Calculated properties

r2SCAN+rVV10 predicts that ScWReO<sub>8</sub> (P3m1) has a mean Bader effective charge Q<sub>B</sub> of Sc of 2.21 e, a mean Bader effective charge Q<sub>B</sub> of W of 2.98 e, a mean Bader effective charge Q<sub>B</sub> of Re of 2.99 e and a mean Bader effective charge Q<sub>B</sub> of O of -1.02 e.
DFT (r2SCAN) predicts that Ag<sub>2</sub>Au<sub>3</sub>Al<sub>2</sub> (C2/m) has an interband ε<sub>2</sub> at 0.5 eV of 72, an interband ε<sub>2</sub> at 0.75 eV of 43, an interband ε<sub>2</sub> at 1 eV of 27, an interband ε<sub>2</sub> at 1.25 eV of 22, an interband ε<sub>2</sub> at 1.5 eV of 17 and an interband ε<sub>2</sub> at 2 eV of 18.
r2SCAN+U predicts that Ba<sub>2</sub>Cu<sub>2</sub>FeF<sub>11</sub> (P3<sub>2</sub>) has a V/N of 14 Å³/atom.
DFT (r2SCAN) predicts that K<sub>3</sub>Cr<sub>4</sub>O<sub>12</sub>(PO<sub>4</sub>) (Cc) has a P–O nearest-neighbor distance of 1.52 Å, a Cr–O nearest-neighbor distance of 1.59 Å and a K–O nearest-neighbor distance of 2.66 Å.
DFT (r2SCAN) gives Ca<sub>2</sub>Mg<sub>2</sub>NiAs<sub>3</sub> (P6<sub>3</sub>/mmc) a magnetization of 0.032 T and a spin polarisation at the Fermi level of -69 %.
DFT (r2SCAN) predicts that FePtP (P4/nmm) has a resistivity–mean free path product along the worst axis of 80.8 ×10⁻¹⁶ Ω m².
DFT (r2SCAN) gives SrMgIn (C2/m) a mean Bader effective charge Q<sub>B</sub> of Sr of 1.30 e, a mean Bader effective charge Q<sub>B</sub> of Mg of 0.67 e and a mean Bader effective charge Q<sub>B</sub> of In of -1.97 e.
DFT (r2SCAN) predicts that Y<sub>4</sub>C<sub>3</sub> (I-43d) has a bulk elastic modulus of 81 GPa.
r2SCAN+rVV10 gives C<sub>20</sub>H<sub>22</sub>F<sub>4</sub>O<sub>6</sub>S<sub>2</sub> (C2) a hole effective mass along the b axis of 16 mₑ and a hole effective mass m<sub>h</sub>* at 2° from the (001) normal of 20 mₑ.
DFT (r2SCAN) gives Ti<sub>5</sub>Nb<sub>2</sub>Au (I4/mmm) a volume dependence of the magnetic moment, ∂ln m/∂ln V of 3.21 and a hydrostatic bulk modulus of 135 GPa.
hybrid DFT (HSE06) predicts that TlCaInCl6 (P-31c) has a theoretical E<sub>g</sub>^dir of 4.25 eV, a theoretical band gap with SOC of 4.16 eV and a theoretical direct band gap with SOC of 4.21 eV.
DFT (r2SCAN) gives Hf<sub>2</sub>ZnN (R-3m) a stiffness matrix element C<sub>11</sub> of 310 GPa, a stiffness matrix element C<sub>12</sub> of 68.2 GPa, a stiffness matrix element C<sub>13</sub> of 99.0 GPa, a stiffness matrix element C<sub>33</sub> of 237 GPa, a stiffness matrix element C<sub>44</sub> of 98.7 GPa and a stiffness matrix element C<sub>14</sub> of 45.8 GPa.